Simulation summary

Si5C3 (P-43m, #215), -3% equibiaxial strain in (001) / PET-OMat-S (machine-learned potential) / volume: 12 Å³/atom
La2RuAlO6 (Fm-3m) / PW91 / net magnetic moment: 0.1 μB/atom
ordered Ga0.75Al0.25As (Cm, #8) / PBEsol / shortest distance from Ga to its first shell of neighbours: 2.461 Å / longest distance from Ga to its first shell of neighbours: 2.473 Å
Sr2ZrSnO6 (Fm-3m, #225), constrained to the Ba2ZrSnO6 lattice / PBEsol / shear modulus (Hill average): 83.36 GPa / Young's modulus (Hill average): 207.5 GPa / elastic constant C11: 267.2 GPa / elastic constant C12: 69.31 GPa / elastic constant C44: 74.34 GPa
PdCo2F6 (Cmce) / PBE+U / net magnetic moment: 0.0 μB/atom
LaLuAl2O6 (P4/mmm, #123), pressurized to 3 GPa / PBE / lattice constant a: 3.723 Å / lattice constant c: 7.440 Å / density: 7.468 g/cm³ / mean distance to the nearest neighbour: 2.001 Å / shortest distance from Lu to its first shell of neighbours: 2.582 Å / longest distance from Lu to its first shell of neighbours: 2.633 Å
GeZnO2 (P4/nmm, #129) / rev-vdW-DF2 / density: 4.707 g/cm³ / mean distance to the nearest neighbour: 2.063 Å / lattice constant a: 3.843 Å / lattice constant c: 8.124 Å / mean distance from the Ge site to its 4 nearest neighbours: 2.131 Å
Sr2InTaO6 (C2/m, #12), +2% equibiaxial strain in (100) / PBE / longest distance from Sr to its first shell of neighbours: 2.664 Å / strain normal to the (100) plane: -1.406 %
AlBN2 (P3m1, #156), pressurized to 20 GPa / PBE / calculated smallest direct gap: 4.911 eV
ordered Zr2In0.5Al0.5N (P-6m2, #187) / PET-OMAD-S (machine-learned potential) / formation energy: -1.2 eV/atom
ordered Sc0.25In0.5Al0.25N (P-42m, #111) / r2SCAN / calculated band gap: 1.8 eV
SnSi4C5 (R3m) / PBEsol / mean electron effective mass: 0.37 m_e